First-principles data

Compound & Space group & Case & Method & Remark & Result \\
\hline
monoclinic AuInBi & C2/m, #12 & - & HSE06 & - & N(E) within ~0.4 eV of EF 0.306 states/eV per atom \\
LaIrAl3 & - & (100) film, about 9 Å thick, with Ge for the outermost Al & HSE06 & - & electron work function 4.03 eV \\
2H-niobium(IV) sulfide & - & - & mBEEF & - & N(E) within ~0.4 eV of EF 0.695 states/eV per atom \\
orthorhombic TaW3S4Se4 & Imm2, #44 & neutral selenium antisite on the sulfur site (next to 1 Ta and 2 W), 24-atom cell, from the pure elements & HSE06+D3(BJ) & doubtful: it includes the strain energy of another functional's geometry & defect formation energy 0.47 eV \\
monoclinic Ru4IrRh3Co6 & Pm, #6 & - & r2SCAN & - & magnetization M 0.95 Bohr magnetons per atom \\
tetragonal NbCo3Al2 (101) & P4/mmm, #123 & 10.6 Å film & HSE06 & doubtful: it includes the strain energy of another functional's geometry & E_surf 2.91 J/m2 \\
MoPt3Cu2 & P4/mmm & - & r2SCAN & - & lattice parameter along the a axis 2.766 angstrom; cell length c 10.99 angstrom; calculated density 15.97 g/cm3; average nearest-neighbour interatomic distance 2.659 angstrom; minimum atomic pair distance r_min 2.617 angstrom \\
tetragonal Ba2CaReO6 & I4/m, #87 & vanadium atom occupying a rhenium lattice site, 1 in 4 & r2SCAN & - & N(E) within ~0.4 eV of EF 0.356 states/eV per atom \\
TiNb3C2N2 & I4/mmm & (100) surface, 6.6 Å film & PET-OMat-S (machine-learned potential) & - & E_surf 1.02 J/m2 \\
InGaP2 & R-3m & (11-20) surface, 9.9 Å film & WC & doubtful: it includes the strain energy of another functional's geometry & E_surf 0.74 J/m2 \\
monoclinic SrAg3Ga2 (110) & C2/m, #12 & 4.1 Å film & HSE06 & - & electron work function 3.59 eV \\
orthorhombic Cd2Hg2STe3 & Pmm2, #25 & - & HSE06 & - & computed largest gap near EF 0.608 eV; computed HOMO-LUMO gap 0.608 eV \\